Computed values

## Al on the Si site at the Σ11 (113)[1-10] symmetric tilt grain boundary of fluorite-structured CoSi2, 1.07 solutes per nm² of boundary
DFT-PBEsol results
remark: not checked against measurements
segregation energy relative to the equivalent site in bulk CoSi2 (negative if bound), most stable site: -0.58 eV